DFT results

crystal & space group & case & functional & conduction band minimum below the vacuum level [eV] \\
\hline
BaCaF$_{4}$ & R$\bar{3}$m & (11$\bar{2}$0) facet, d$_{slab}$ = 4.2 Å & HSE06@PBE & 0.93 \\